- HfO2(001) (monoclinic, aminated, 3.8 bridging NH2 + 3.8 bridging OH per nm²), surface N atom (bonded to 2 H and 2 Hf, and to Hf of the adsorbate; donating an H bond to Cl; 0.1 Å above the adsorbate-free surface's top heavy atom) beside intact adsorbed HfCl4, surface coverage 0.95 nm⁻²: r²SCAN+rVV10 (remark: the surface is metastable, as it has a lower form) bond length N-H 1.02 Å, shortest bond length N-Hf 2.33 Å, longest bond length N-Hf 2.39 Å, bond length N-Hf (to the adsorbate) 2.59 Å, hydrogen-bond length from H to its acceptor (donated to Cl) 2.47 Å